amorphous Al2O3 with 7.2 OH per nm², Mo(CO)6 adsorbed on a full inhibitor layer of ethanethiol (bound by EtSH + OH* → C2H5S* + H2O; 4.5 per nm²), 1.11 nm² cell
functional: transition-state theory on HSE06-D3(BJ)//r2SCAN+rVV10
remark: not checked against measurements; one patch of a glass that a learned potential made; the slab has a lower form; with estimated vibrations
Arrhenius E$_{a}$ for molecular desorption at 250 °C: 0.43 eV
log10 of the rate constant for non-dissociative desorption in s⁻¹ at 150 °C: 11.3
log10 of the rate constant for non-dissociative desorption in s⁻¹ at 250 °C: 12.3
log10 of the rate constant for non-dissociative desorption in s⁻¹ at 350 °C: 12.9